First-principles data

compound	system	method	remark	result
GeO2 with an amorphous structure	one NH3 molecule, at one cell's bottleneck, in a ring of 7 Ge and 7 O atoms, centred 1.79 Å from the nearest atom of the undisturbed glass, closest contact H to O 1.69 Å, at the transition state	r2SCAN+rVV10	a learned potential made the glass; a lower path may be missing	guest harm. vib. freq. (highest, glass fixed) 3490 cm^-1; harmonic vibrational frequency of the guest's 2nd highest mode with the glass atoms frozen 3400 cm^-1; guest harm. vib. freq. (3rd highest, glass fixed) 3290 cm^-1; 4th highest harmonic frequency of the guest (host atoms fixed) 1630 cm^-1; 5th highest harmonic frequency of the guest (host atoms fixed) 1500 cm^-1; 6th highest harmonic frequency of the guest (host atoms fixed) 1370 cm^-1
TiSi2O6 with an amorphous structure	one CO2 molecule, at one cell's bottleneck, in a ring of 3 Ti, 3 Si and 6 O atoms, centred 2.28 Å from the nearest atom of the undisturbed glass, closest contact O to O 2.58 Å, at the transition state	r2SCAN+rVV10	a learned potential made the glass; for the intact gas, which may also react with the glass	7th highest harmonic frequency of the guest (host atoms fixed) 160 cm^-1; 8th highest harmonic frequency of the guest (host atoms fixed) 140 cm^-1
GeSe2 with an amorphous structure	one H2O molecule, TS geometry at one supercell's bottleneck, centred 1.84 Å from the nearest atom of the empty host, with a closest H–Se contact of 2.30 Å	r2SCAN+rVV10	a learned potential made the glass; a lower path may be missing	guest harm. vib. freq. (highest, glass fixed) 3690 cm^-1; harmonic vibrational frequency of the guest's 2nd highest mode with the glass atoms frozen 3580 cm^-1; guest harm. vib. freq. (3rd highest, glass fixed) 1560 cm^-1; 4th highest harmonic frequency of the guest (host atoms fixed) 390 cm^-1; 5th highest harmonic frequency of the guest (host atoms fixed) 350 cm^-1; 6th highest harmonic frequency of the guest (host atoms fixed) 340 cm^-1
La2Si2O7 with an amorphous structure	one N2 molecule, static, min.-energy site, 1 cell, d(center–nearest atom) = 2.28 Å in pristine glass, min. contact d(N···O) = 2.63 Å	r2SCAN+rVV10	a learned potential made the glass; bonds of the glass change	guest harm. vib. freq. (highest, glass fixed) 2470 cm^-1; harmonic vibrational frequency of the guest's 2nd highest mode with the glass atoms frozen 270 cm^-1; guest harm. vib. freq. (3rd highest, glass fixed) 210 cm^-1; 4th highest harmonic frequency of the guest (host atoms fixed) 170 cm^-1; 5th highest harmonic frequency of the guest (host atoms fixed) 160 cm^-1; 6th highest harmonic frequency of the guest (host atoms fixed) 110 cm^-1
non-crystalline SiOₓ of composition x = 1.5 (Si44O66 cell)	one NH3 molecule, at one cell's bottleneck, in a ring of 7 Si and 5 O atoms, centred 1.57 Å from the nearest atom of the undisturbed glass, closest contact H to O 1.80 Å, at the transition state	r2SCAN+rVV10	the glass is a bond-switching model; for the intact gas, which may also react with the glass; a lower path may be missing	guest harm. vib. freq. (highest, glass fixed) 3520 cm^-1; harmonic vibrational frequency of the guest's 2nd highest mode with the glass atoms frozen 3490 cm^-1; guest harm. vib. freq. (3rd highest, glass fixed) 3410 cm^-1; 4th highest harmonic frequency of the guest (host atoms fixed) 1640 cm^-1; 5th highest harmonic frequency of the guest (host atoms fixed) 1620 cm^-1; 6th highest harmonic frequency of the guest (host atoms fixed) 1350 cm^-1
normal-density amorphous SiO2 generated by bond switching	one Xe atom, static, min.-energy site, 1 cell, d(center–nearest atom) = 3.22 Å in pristine glass, min. contact d(Xe···O) = 3.28 Å	r2SCAN+rVV10	the glass is a bond-switching model	guest harm. vib. freq. (highest, glass fixed) 60 cm^-1; harmonic vibrational frequency of the guest's 2nd highest mode with the glass atoms frozen 30 cm^-1; guest harm. vib. freq. (3rd highest, glass fixed) 30 cm^-1
As2Se3 with an amorphous structure	one CO2 molecule, static, min.-energy site, 1 cell, d(center–nearest atom) = 3.07 Å in pristine glass, min. contact d(O···Se) = 3.29 Å	r2SCAN+rVV10	a learned potential made the glass	guest harm. vib. freq. (highest, glass fixed) 2390 cm^-1; harmonic vibrational frequency of the guest's 2nd highest mode with the glass atoms frozen 1350 cm^-1; guest harm. vib. freq. (3rd highest, glass fixed) 620 cm^-1; 4th highest harmonic frequency of the guest (host atoms fixed) 600 cm^-1; 5th highest harmonic frequency of the guest (host atoms fixed) 120 cm^-1; 6th highest harmonic frequency of the guest (host atoms fixed) 100 cm^-1
amorphous InGaZnO4	one Ar atom, at one cell's lowest site, centred 2.09 Å from the nearest atom of the undisturbed glass, closest contact Ar to Zn 2.49 Å, at rest	r2SCAN+rVV10	a learned potential made the glass; bonds of the glass change	guest harm. vib. freq. (highest, glass fixed) 220 cm^-1; harmonic vibrational frequency of the guest's 2nd highest mode with the glass atoms frozen 180 cm^-1; guest harm. vib. freq. (3rd highest, glass fixed) 120 cm^-1
borosilicate glass with four B to 15 Si (modelled as Si30B8O72)	one NH3 molecule, at one cell's bottleneck, in a ring of 7 Si and 7 O atoms, centred 1.27 Å from the nearest atom of the undisturbed glass, closest contact H to O 1.86 Å, at the transition state	r2SCAN+rVV10	the glass is a bond-switching model; a lower path may be missing	7th highest harmonic frequency of the guest (host atoms fixed) 900 cm^-1; 8th highest harmonic frequency of the guest (host atoms fixed) 770 cm^-1; 9th highest harmonic frequency of the guest (host atoms fixed) 530 cm^-1; 10th highest harmonic frequency of the guest (host atoms fixed) 390 cm^-1; 11th highest harmonic frequency of the guest (host atoms fixed) 200 cm^-1